Computed values

[r²SCAN] orthorhombic BaPdIn2 (Cmcm): D_calc = 7.19 g/cm^3, decomposition energy ΔE_d (compound minus competing phases) = -15 meV/atom, cohesion energy = 3.42 eV per atom, Fermi-level density of states = 0.43 per eV per atom
[r²SCAN] rhombohedral LaCuAl4Ge2 (R-3m): D_calc = 4.78 g/cm^3, decomposition energy ΔE_d (compound minus competing phases) = -21 meV/atom, cohesion energy = 4.19 eV per atom, Fermi-level density of states = 0.18 per eV per atom